First-principles data

[r²SCAN] orthorhombic Mn₃Co₂Ge₅ [Pmmm]: D_calc = 7.48 g/cm^3, E_compound − E_competing phases = 232 meV per atom, cohesive energy Ec = 3.80 eV/atom, density of states at the Fermi level = 0.39 per eV per atom